Simulation summary

Calculations on HfCrP (Pnma) with r2SCAN meta-GGA yield a net spin moment of 0.0 Bohr magnetons per atom.
With DFT (PBE), we obtain for GeNiSe (No. 198) a net spin moment of 0.0 Bohr magnetons per atom.
Calculations on MnN2Ti (No. 156) with r2SCAN meta-GGA yield a net spin moment of 0.0 Bohr magnetons per atom.
With r2SCAN meta-GGA, we obtain for Hf3O10Sr4 (No. 139) a net spin moment of 0.0 Bohr magnetons per atom.